DFT results

diamond cubic silicon, (S_Si + Pt_Si) complex, charge 0, spin 1, about C3v symmetry, nucleus: Si with 4 Si at 2.35 to 2.36 Å, 6.05 Å from the atom with the most spin, mean of 3 alike
functional: HSE
remark: the ground state is unsure; sensitive to the k-mesh; rough, as it's sensitive to the k-mesh; the isotropic part lacks core polarization
principal ²⁹Si hyperfine value (smallest in size): -4.22 MHz
principal ²⁹Si hyperfine value (middle in size): -4.31 MHz
principal ²⁹Si hyperfine value (largest in size): -6.90 MHz

4H-silicon carbide, (Ge_Si + B_Si) complex, 4H polytype, charge 0, spin 1/2, on the hexagonal site of Si and the hexagonal site of Si, about C1 symmetry, nucleus: Si with 4 C at 1.86 to 1.89 Å, 1.86 Å from the atom with the most spin, the higher in isotropic coupling's size of 2 such
functional: HSE
remark: the isotropic part lacks core polarization
principal ²⁹Si hyperfine value (smallest in size): 25.8 MHz
principal ²⁹Si hyperfine value (middle in size): 26.5 MHz
principal ²⁹Si hyperfine value (largest in size): 28.3 MHz